Simulation summary

[r2SCAN meta-GGA] ScPdIn₂(001) surface in Cmcm, t_film = 7.3 Å (remark: doubtful: the differences between the cells may be largely numerical noise or rounding): work function = 4.0 eV
[HLE16] Co2Mn3O8 in C2/m: largest spin moment on one atom = 3.594 μB
[r2SCAN meta-GGA] ZrPdGe in Pnma, (010) surface, 7.9 Å film: mean distance to the nearest neighbour = 2.589 Å, distance between the film's outermost nuclei = 6.302 Å, shortest distance between two atoms = 2.467 Å
[LDA (VWN)] LaYAgCu(110) surface in F4̄3m, t_film = 12.7 Å: density of states within about 0.2 eV of the Fermi level = 0.996 states/eV per atom
[DFT (PBEsol)] LaPtRhGe2 in P4/nmm: density of states within about 0.2 eV of the Fermi level = 0.460 states/eV per atom, shear modulus (Hill average) = 55.26 GPa, Young's modulus (Hill average) = 147.0 GPa, elastic constant C11 = 214.8 GPa, elastic constant C12 = 96.16 GPa, elastic constant C13 = 122.1 GPa
[MS1] BaTiO₃ in C222₁, hydrogen replacing oxygen (site 5 of 5), site fraction 1/18 (remark: doubtful: it includes the strain energy of another functional's geometry): substitution energy = 4.4 eV
[MACE-MPA-0 (machine-learned potential)] Y₂Co₂Ga in Cmmm: formation energy = -0.4 eV/atom
[rev-vdW-DF2] Pd14CuBi in Amm2, neutral Bi-on-Pd antisite (site 7 of 7), 32-atom cell: density of states within about 0.4 eV of the Fermi level = 1.191 states/eV per atom
[rVV10] Hf₃ZrS₅Se₃ in P3m1, lutetium replacing hafnium (site 2 of 3), site fraction 1/9: substitution energy = 0.1 eV
[HSE06 hybrid DFT] Fe₈Al₂Si(001) surface in C2/m, t_film = 15.8 Å (remark: doubtful: it includes the strain energy of another functional's geometry): surface energy = 1.8 J/m2
[DFT (PBEsol)] Hf₂MnPd₉ in P4/mmm, neutral palladium-site vacancy (site 2 of 4), 24-atom supercell: density of states within about 0.4 eV of the Fermi level = 0.450 states/eV per atom, spin polarisation near the Fermi level = 15.71 %, net spin moment of the cell = 8.569 μB, largest spin moment on one atom = 4.053 μB
[HSE06 hybrid DFT] SrV₂O₅ in P2₁/m, sodium replacing strontium, site fraction 1/4: calculated gap between filled and empty levels = 0.000 eV
[r2SCAN meta-GGA] Mg₅PdAl in P4/mmm, indium replacing magnesium (14-fold site), site fraction 1/20: substitution energy = 0.0 eV
[PET-OMat-S (machine-learned potential)] V₃PtN(100) surface in C2/m, t_film = 17.6 Å: surface energy = 2.5 J/m2
[SevenNet-l3i5 (machine-learned potential)] ZnReF₆(112̄0) surface in R3̄, t_film = 10.3 Å: surface energy = 0.5 J/m2
[DFT (PBEsol)] CsLiTlBi(112̄0) surface in R3m, t_film = 4.9 Å: ionization potential = 3.5 eV